- CoY4Se2S [P2/m, no. 10]: r2SCAN worst-axis ρ0λ 994 ×10⁻¹⁶ Ω m²